[r²SCAN+rVV10] Sr₂CuSiI (P6₃/mmc): net spin moment = 0.0 Bohr magnetons per atom
[DFT (r2SCAN)] Ta2OsAu (P4/nmm): net spin moment = 0.0 Bohr magnetons per atom
[DFT (r2SCAN)] Cs₂LiAlAs₂ (Ibam): net spin moment = 0.0 Bohr magnetons per atom
[DFT (LDA)] BaZn₃Ga₂ (Cmcm): net spin moment = 0.0 Bohr magnetons per atom
[DFT (r2SCAN)] HfTaC (P3m1) (remark: the magnetic order is undecided): net spin moment = 0.1 Bohr magnetons per atom
[hybrid DFT (HSE06)] Sr₃La(BO₃)₃ (R-3): net spin moment = 0.0 Bohr magnetons per atom
[DFT (PBEsol)] Ca₇PtGa₁₆Se₁₆S₁₆ (P2): net spin moment = 0.0 Bohr magnetons per atom
[r²SCAN+rVV10] Ca₃HfP₂Se₂ (R-3m): net spin moment = 0.0 Bohr magnetons per atom
[DFT (r2SCAN)] TcSi₂₃O₄₈ (C2) (remark: the magnetic order is undecided): net spin moment = 0.0 Bohr magnetons per atom
[DFT (r2SCAN)] CsBeVO4 (F-43m): net spin moment = 0.0 Bohr magnetons per atom
[DFT (PBEsol)] AcNi₂As₂ (Pnma): net spin moment = 0.0 Bohr magnetons per atom
[DFT (r2SCAN)] ReRuB₃ (P6₃mc): net spin moment = 0.0 Bohr magnetons per atom
[hybrid DFT (HSE06)] half-Heusler NbIrGe: net spin moment = 0.0 Bohr magnetons per atom
[DFT (r2SCAN)] SrGa4 (I4/mmm): net spin moment = 0.0 Bohr magnetons per atom
[DFT (r2SCAN)] SmPdSn (P-62m) (remark: 4f moments left out): net spin moment = 0.0 Bohr magnetons per atom
[DFT (r2SCAN)] CrTa₅S₄ (Aem2) (remark: the magnetic order is undecided): net spin moment = 0.1 Bohr magnetons per atom